Simulation summary

[DD-RSH-CAM] 1T-hafnium(IV) sulfide in P-3m1, Mn interstitial (remark: this charge state isn't settled): dNN(Mn–S) at q = +2 = 2.56 Å